Simulation summary

formula; space group; system; method; remark; result
hexagonal Hf6CoBi2; P-62m; -; PBEsol with spin–orbit coupling; -; "temperature coefficient of resistivity at room temperature 0.35 % per K; electrical resistivity at 77 K 14 μΩ·cm; 8 nm wire resistivity at room temperature along the best of three axes 34 μΩ·cm; electronic mean free path λ at room temperature weighted by contribution to the current 3.0 nm; Drude lifetime τD at room temperature 7.1 fs; κe (Wiedemann–Franz, 300 K) 11 W/(m·K)"
orthorhombic Ca3SiO; Imma; hole carriers; r2SCAN with spin–orbit coupling; The undoped crystal's own electrons and holes change the coefficient by 10 μV/K or more up to 10¹⁸ per cm³ at 600 K and up to 10¹⁹ at 900 K, and the second set's often at heavier doping and lower temperature too. Those values hang on the gap, and on giving electrons and holes the same relaxation time. r2SCAN usually makes a gap too narrow. HSE06 gives these bands a gap of 0.58 eV; "thermoelectric power (TEP) at 600 K with doping of 1e+18 per cubic centimetre 208 uV/K; thermoelectric power (TEP) at 600 K with doping of 1e+19 per cubic centimetre 290 uV/K; thermoelectric power (TEP) at 600 K with doping of 1e+20 per cubic centimetre 131 uV/K; thermoelectric power (TEP) at 600 K with doping of 1e+21 per cubic centimetre 48 uV/K"